Simulation summary

La4IrGa12 [No. 229], Ir-193 Mossbauer data by r2SCAN meta-GGA -> Ir isomer shift δ (vs. Ir metal) -0.69 mm/s, iridium quadrupole splitting Δ 0.00 mm/s
Sr2IrP [No. 38], Ir-193 Mossbauer data by r2SCAN+rVV10 -> Ir isomer shift δ (vs. Ir metal) 1.05 mm/s
Ti3NbIr2 [Cmmm], 193Ir Mössbauer spectrum by r2SCAN meta-GGA -> Ir isomer shift δ (vs. Ir metal) 1.35 mm/s
NbRhIrIn [No. 119], Ir-193 Mossbauer data by r2SCAN meta-GGA -> Ir isomer shift δ (vs. Ir metal) 0.07 mm/s
Ba2InIrO6 [No. 225], Ir-193 Mossbauer data by r2SCAN meta-GGA -> Ir isomer shift δ (vs. Ir metal) -0.35 mm/s, iridium quadrupole splitting Δ 0.00 mm/s
YMgIrPd [No. 216], Ir-193 Mossbauer data by r2SCAN meta-GGA -> Ir isomer shift δ (vs. Ir metal) 1.21 mm/s, iridium quadrupole splitting Δ 0.00 mm/s
NaIrIO6 [No. 149], Ir-193 Mossbauer data by r2SCAN meta-GGA -> Ir isomer shift δ (vs. Ir metal) -0.73 mm/s
Co2NiIr [I-4m2], 193Ir Mössbauer spectrum by r2SCAN meta-GGA -> Ir isomer shift δ (vs. Ir metal) 0.79 mm/s
Ca2Ir3Sn [No. 166], Ir-193 Mossbauer data by r2SCAN meta-GGA -> Ir isomer shift δ (vs. Ir metal) 0.28 mm/s
Cs3LiIrO4 [No. 15], Ir-193 Mossbauer data by r2SCAN meta-GGA -> Ir isomer shift δ (vs. Ir metal) 1.78 mm/s
Ca8Rh2Ir [No. 8], Ir-193 Mossbauer data by r2SCAN meta-GGA -> Ir isomer shift δ (vs. Ir metal) 2.40 mm/s
Zr2MnIr [No. 123], Ir-193 Mossbauer data by r2SCAN meta-GGA -> Ir isomer shift δ (vs. Ir metal) 1.42 mm/s
HfNiIr [No. 194], Ir-193 Mossbauer data by r2SCAN meta-GGA -> Ir isomer shift δ (vs. Ir metal) 0.98 mm/s
Y2Ni4IrGe3 [P-4m2], 193Ir Mössbauer spectrum by r2SCAN meta-GGA -> Ir isomer shift δ (vs. Ir metal) 0.80 mm/s
MgTiRuIr [No. 216], Ir-193 Mossbauer data by r2SCAN meta-GGA -> Ir isomer shift δ (vs. Ir metal) 0.91 mm/s, iridium quadrupole splitting Δ 0.00 mm/s
Ba2RhIrGa6 [No. 12], Ir-193 Mossbauer data by r2SCAN meta-GGA -> Ir isomer shift δ (vs. Ir metal) -0.04 mm/s
Ca2IrZnN [No. 123], Ir-193 Mossbauer data by r2SCAN meta-GGA -> Ir isomer shift δ (vs. Ir metal) 1.26 mm/s
NaTl2IrCl6 [Fm-3m], 193Ir Mössbauer spectrum by r2SCAN+rVV10 -> Ir isomer shift δ (vs. Ir metal) -1.98 mm/s, iridium quadrupole splitting Δ 0.00 mm/s
MgIrP [No. 14], Ir-193 Mossbauer data by r2SCAN meta-GGA -> Ir isomer shift δ (vs. Ir metal) -0.19 mm/s
Mg8IrGe2 [No. 12], Ir-193 Mossbauer data by r2SCAN meta-GGA -> Ir isomer shift δ (vs. Ir metal) 0.52 mm/s
ScHf2NiIr2Al3 [No. 38], Ir-193 Mossbauer data by r2SCAN meta-GGA -> Ir isomer shift δ (vs. Ir metal) 1.81 mm/s
Ir2CuAl8 [No. 71], Ir-193 Mossbauer data by r2SCAN meta-GGA -> Ir isomer shift δ (vs. Ir metal) 0.34 mm/s
CrIrPt2 [No. 123], Ir-193 Mossbauer data by r2SCAN meta-GGA -> Ir isomer shift δ (vs. Ir metal) 0.00 mm/s
BaRhIrB2 [No. 119], Ir-193 Mossbauer data by r2SCAN meta-GGA -> Ir isomer shift δ (vs. Ir metal) 0.49 mm/s
HfCoIrZn [No. 216], Ir-193 Mossbauer data by r2SCAN meta-GGA -> Ir isomer shift δ (vs. Ir metal) 0.92 mm/s
Mo2IrPd [No. 25], Ir-193 Mossbauer data by r2SCAN meta-GGA -> Ir isomer shift δ (vs. Ir metal) 1.15 mm/s
Bi6IrO12 [No. 148], Ir-193 Mossbauer data by r2SCAN meta-GGA -> Ir isomer shift δ (vs. Ir metal) 0.39 mm/s
Nd3Ir [No. 62], Ir-193 Mossbauer data by r2SCAN meta-GGA -> Ir isomer shift δ (vs. Ir metal) 2.63 mm/s
HoIr [No. 221], Ir-193 Mossbauer data by r2SCAN meta-GGA -> Ir isomer shift δ (vs. Ir metal) 1.35 mm/s
Na2Ir(OH)6 [No. 2], Ir-193 Mossbauer data by r2SCAN+rVV10 -> Ir isomer shift δ (vs. Ir metal) -1.10 mm/s
Ti2CrIr [No. 123], Ir-193 Mossbauer data by r2SCAN meta-GGA -> Ir isomer shift δ (vs. Ir metal) 1.36 mm/s
NiIr2Zn4 [No. 139], Ir-193 Mossbauer data by r2SCAN meta-GGA -> Ir isomer shift δ (vs. Ir metal) -0.68 mm/s